Simulation summary

A neutral F vacancy (site 1 of 2) in Li2CrF6 (P42/mnm) (36-atom cell) was studied in r²SCAN, where its net magnetic moment of the simulation cell (spin only) equals 9 Bohr magnetons and its largest local spin magnetic moment μ_spin equals 2.434 Bohr magnetons.
Within HISS, CaGa₂Al intermetallic (Pnma, #62) is found to have a calculated E_g of 0.0 eV.
Within HSE, the (010) surface of Bi3AsS3 (P21/m) (6.2 Å film) is found to have an ionisation energy of 4.9 eV.
Within TM, CeMnNi₄ intermetallic (F4̄3m, #216) is found to have an electronic density of states near the Fermi level (within about 0.4 eV) of 0.918 states/eV per atom, an electron spin polarization in an energy window around E_F of -39.85 % and a largest local spin magnetic moment μ_spin of 3.827 Bohr magnetons.